Computed values

Within PBEsol, MnNiGe in P63/mmc is found to have a volume per atom of 12.0 Å3/atom.

Within r²SCAN, InGa2Sc3N6 in Amm2 (biaxially strained by -2% in the (001) plane) is found to have a volume per atom of 12.6 Å3/atom.

ordered BaZn3.5Cd0.5 in P-4m2 was studied in PBEsol, where its volume per atom equals 21.9 Å3/atom.

Y2FeC in Immm (AFM stacking of FM (110) layers) was studied in PBEsol, where its crystallographic density Dx equals 5.030 g/cc and its average nearest-neighbor distance equals 2.116 Å.